NbIrCo2 [P4/mmm] by N12 → lowest optical-branch frequency at the BZ center (negative for an imaginary mode) 140.5 cm⁻¹
SrPt₂Zn₃ [P6/mmm, #191], +3.38% shear strain between [11-20] and [1-100] by PET-MAD-S 1.6 (machine-learned potential) → lowest optical-branch frequency at the BZ center (negative for an imaginary mode) 85.98 cm⁻¹